First-principles data

ilmenite-type CuVO3 in R-3 / r²SCANh / calculated energy band gap 1.25 eV
Cs1 H4 Pt1 Rb1 in I$\bar{4}$m2 / DFT (LDA) / calculated energy band gap 2.29 eV
Gd2 Mn2 O7 in C2/m, ε_[100] = -3.6%, uniaxial / DFT-HSE06 / calculated energy band gap 0.00 eV
anti-rutile dititanium nitride / r²SCAN+D3(BJ) / calculated energy band gap 0.00 eV